DFT results

[SOGGA] Co2IrW, film, in (010) orientation,, thickness ≈ 9 Å, indexed as {10-10} in the underlying hexagonal cell: work function = 5.09 eV
[DFT-r2SCAN] Ni7GaAs2 in I4/mmm, (100) surface, 3.6 Å film (remark: doubtful: the cells may differ in a second way, such as a distortion that only some of them made, so their differences needn't come from the stated change): work function = 4.64 eV
[DFT-r2SCAN] GaNi3Mn in C2/c, monoclinic, (010) facet, film thickness 12.9 Å: work function = 4.23 eV
[DFT-r2SCAN] ReZrS4, nanosheet: work function = 5.82 eV
[r2SCAN+rVV10] HfTiMnRh in P4mm, (110) surface, 8.7 Å film (remark: doubtful): work function = 4.25 eV
[DFT-HSE06] Si2Te, Cl substitutional on Te (Cl(Te)) in a sheet, substituted fraction x = 1/8 (remark: doubtful: the k-mesh, or the interpolation on it, may be too coarse): work function = 3.99 eV
[DFT-r2SCAN] ZnTi2O in Cmcm, orthorhombic, (001) facet, film thickness 6.2 Å: work function = 3.58 eV
[DFT-PBEsol] VInCGe, nanosheet (remark: doubtful): work function = 3.87 eV